Q: What does r2SCAN+U give for SrMn(PO$_4$)$_2$ [#147]?
A: The Sr RMS displacement per axis at 0 K is 0.046 Å, the Mn RMS displacement per axis at 0 K is 0.035 Å, the P RMS displacement per axis at 0 K is 0.039 Å and the O RMS displacement per axis at 0 K is 0.058 Å.

Task: estimate the r²SCAN result for Ga$_2$GeO$_4$ [#40].
Answer: Ga RMS displacement per axis at 0 K 0.040 Å, Ge RMS displacement per axis at 0 K 0.042 Å and O RMS displacement per axis at 0 K 0.062 Å